Computed values

| formula | space group | theory | result |
|---|---|---|---|
| NH3 | P213 | r2SCAN+rVV10 | splitting of the top two valence bands 0.14 eV |
| Pt5Sc | Cmmm | DFT (r2SCAN) | elastic stiffness C44 101 GPa; elastic stiffness C55 115 GPa; elastic stiffness C66 108 GPa |
| Y2CN3Cl | Cmmm | DFT (r2SCAN) | electron density-of-states effective mass 0.80 m₀; Nc at room temperature 1.8e+19 cm^-3; energy difference between the first and second conduction bands 0.78 eV; hole effective mass mp* 1.4 m₀; effective hole mass for density of states calculations 1.8 m₀; effective density of states in the valence band at room temperature 6.2e+19 cm^-3 |
| Pt7Ga2Sn | I4/mmm | DFT (r2SCAN) | shear modulus G 58.5 GPa; Young's modulus 160 GPa; Poisson's ratio ν 0.37; calculated density 16.5 g/cm³; bulk modulus (K) 201 GPa; universal anisotropy index (5G_V/GR + KV/KR − 6) 0.23 |